## amorphous Al2O3 on amorphous In3GaZn2O8, Zn atom (bonded to 3 O at 1.88 to 2.21 Å and 1 N at 1.98 Å; bonded to the added N; 0.2 Å into the amorphous In3GaZn2O8 from the interface) at an O vacancy with added NH (charge 0; 1.1 Å into the amorphous In3GaZn2O8 from the interface) in a stack
HSE06 results
remark: one small model of the interface
ground-state IAO charge of Zn: 1.52 e